Simulation summary

Calculations on CsOsF6 in R-3m (+1% uniaxial strain along [1-100]) with HSE06 hybrid DFT (remark: doubtful) yield a mean electron mass of 6.16 m_e.

With optB88-vdW, we obtain for CH8N4O4S in P-1 (remark: doubtful) a mean electron mass of 7.16 m_e.

With HSE06+D3, we obtain for C14H8Se2 in Pbca (at a pressure of 4 GPa) a mean electron mass of 1.33 m_e.

Calculations on 2H-CuAlO2 in P63/mmc with r²SCAN+D3(BJ) yield a mean electron mass of 0.71 m_e.

Calculations on C16H4Cl4N4 in P-1 (at a pressure of 4 GPa) with r²SCAN+D3(BJ)-ATM yield a mean electron mass of 1.18 m_e.

With rev-vdW-DF2, we obtain for Ga5Al3TeSe7 in P3m1 a mean electron mass of 0.13 m_e.

Calculations on bismuth niobate (BiNbO4) in Cmc21 (-1% uniaxial deformation along [010]) with DFT (PBEsol) (remark: doubtful) yield a mean electron mass of 0.75 m_e.

Calculations on BaSiCl6 in Fm-3m with TASK yield a mean electron mass of 0.60 m_e.

Calculations on C2As2F12N2Te4 in P21/c (at a pressure of 2 GPa) with rev-vdW-DF2 yield a mean electron mass of 1.41 m_e.

With rSCAN, we obtain for CdBi2S4 in R-3m a mean electron mass of 0.25 m_e.

Calculations on PbSO3 in P21/m (+2.4% shear strain between [010] and [100]) with r2SCAN meta-GGA yield a mean electron mass of 0.70 m_e.

With DFT (PBEsol), we obtain for K3BiAs6Se12 in P-3 a mean electron mass of 0.30 m_e.

With HSE06 hybrid DFT, we obtain for GdAsO4 in I41/a (on the lattice of GdTaO4) a mean electron mass of 0.42 m_e.

Calculations on Cd5BeS5Se in Cm with GLLB-SC yield a mean electron mass of 0.19 m_e.

With DFT (PBEsol), we obtain for Mg4Zn3O7 in R-3m (at 8 GPa) a mean electron mass of 0.34 m_e.

With SCAN, we obtain for cubic potassium manganese chloride (at a pressure of 1 GPa) (remark: doubtful) a mean electron mass of 2.85 m_e.

Calculations on La2Te2S in R-3m (-3% biaxial strain in the (0001) plane) with TASK yield a mean electron mass of 0.56 m_e.

With r2SCAN meta-GGA, we obtain for Na2PtC6N6 in P-31m (remark: doubtful: the result may have an error that comes from the set-up or the analysis) a mean electron mass of 3.44 m_e.

With DFT (PBEsol), we obtain for LuInCr2O8 in P-3m1 a mean electron mass of 1.24 m_e.

With DFT (PBEsol), we obtain for Zn3Se2Te in P3m1 a mean electron mass of 0.08 m_e.

With HSE06 hybrid DFT, we obtain for Ag2MgCl2Br2 in Cmmm a mean electron mass of 0.31 m_e.

With BLYP+D3, we obtain for Sr2CaNSb in Imma (remark: doubtful: the gap is so narrow that the bands may be inverted) a mean electron mass of 0.13 m_e.

Calculations on In2F3 in C2/m with DFT (PBEsol) yield a mean electron mass of 0.80 m_e.

Calculations on Rb2LiAuH6 in I4/mmm (+1% uniaxial deformation along [100]) with DFT (PBEsol) (remark: doubtful) yield a mean electron mass of 0.86 m_e.

With rVV10, we obtain for C8H4N2 in P21/c a mean electron mass of 2.38 m_e.

With rVV10, we obtain for C7H5BrSe2 in P21 a mean electron mass of 2.08 m_e.

Calculations on ScBiIn2O6 in P-6m2 with r2SCAN meta-GGA yield a mean electron mass of 0.47 m_e.

With MS1, we obtain for alpha-PbO2-type germanium dioxide a mean electron mass of 0.22 m_e.

With r2SCAN meta-GGA, we obtain for GeSi2O6 in C222 (+1.6% (001) biaxial strain, out-of-plane dimension fixed) a mean electron mass of 0.53 m_e.

Calculations on Mg2CdZnSe4 in Cm with rVV10 yield a mean electron mass of 0.11 m_e.

Calculations on NaAu3ZrTe4 in P-42m (-1.2% biaxial strain in the (100) plane) with DFT-LDA yield a mean electron mass of 0.27 m_e.

With r2SCAN meta-GGA, we obtain for ScHf2NbO8 in I-4m2 (lattice parameters set to AlHf2NbO8 values) a mean electron mass of 1.14 m_e.